DFT results

- hydroxylated α-Al$_{2}$O$_{3}$(0001) (15.3 bridging OH/nm²), C atom (in a molecule with no bond to the surface; bonded to 3 H and C) of intact adsorbed BuOH, adsorption density 0.73 nm⁻²: r2SCAN on r2SCAN+rVV10 geometries ground-state Bader charge of C -0.01 e, final-state Bader charge of C, including the core-hole charge -1.10 e, number of electrons gained by the adsorbate on core-hole formation from Bader analysis, which overestimates the charge transfer 0.06